formula & symmetry & case & theory & remark & defect formation energy E^f for a mid-gap Fermi level [eV] \\
\hline
rhombohedral ScInSe2 & R3m & point defect In_Sc, Δμ at the growth limit of lowest defect ΔHf & r2SCAN+rVV10 with HSE06 band edges & further charges may be stable & 0.48 \\
stannite Cu2HgGeS4 & I-42m & point defect La_Hg, Δμ at the growth limit of lowest defect ΔHf & r2SCAN with HSE06 band edges & - & 1.49 \\
tetragonal OsGa3 & P4_2/mnm & point defect Ge_Ga, Wyckoff position 8j (0.35, 0.35, 0.27), chemical potential limit giving the lowest defect formation energy & r2SCAN with HSE06 band edges & - & 0.06 \\
monoclinic Bi6ZnO7(PO4)2 & C2 & point defect Cl_O, 4c site (0.07, 0.91, 0.71), most favorable growth conditions for this defect & r2SCAN with HSE06 band edges & further charges may be stable & 0.89 \\
orthorhombic Ag2HgSnSe4 & Pmn2_1 & point defect H_i, Δμ at the growth limit of lowest defect ΔHf & r2SCAN+rVV10 with HSE06 band edges & - & 0.96 \\
hexagonal Bi3(TeO6)(BO3) & P6_3 & point defect O_i, Δμ at the growth limit of lowest defect ΔHf & r2SCAN with HSE06 band edges & - & 1.96 \\
Ca2ZnO3 & Cmc21 & La on Ca's site, in the growth that favours it most & r2SCAN with HSE06 band edges & - & -0.16 \\
orthorhombic SrCaMgSbAs & Cmc2_1 & point defect Li_Mg, Δμ at the growth limit of lowest defect ΔHf & r2SCAN+rVV10 with HSE06 band edges & - & 0.42 \\